Simulation summary

| Crystal | Functional | log10 of the forward rate constant in s⁻¹ at 200 °C | log10 of the forward rate constant in s⁻¹ at 300 °C | log10 of the forward rate constant in s⁻¹ at 400 °C | log10 of the reverse rate coefficient in s⁻¹ per surface site at 300 °C, for unit coverages of the reacting species |
|---|---|---|---|---|---|
| elementary step CH2C(C)CCCH* + * → CH2C(C)C* + CHC* on Ru(10-15) | harmonic transition-state theory on RPBE//rev-vdW-DF2 | 0.6 | 2.8 | 4.3 | -2.6 |